rhombohedral BePbSSe [R3m] by GGA-PBE (remark: doubtful: it relaxed to a cell whose proportions differ from the given one's by over 8%) -> calculated smallest direct gap 1.846 eV